First-principles data

When YPd2Al3 (space group P6/mmm, no. 191) is calculated with r2SCAN, the cell length a is 5.362 angstrom and the c lattice constant is 4.203 angstrom.
We ran HISS on ordered GeS0.5Te0.5 (010) (space group P2_1/m, no. 11) (t_film = 10.0 Å) and found that its calculated Eg^dir is 1.439 eV.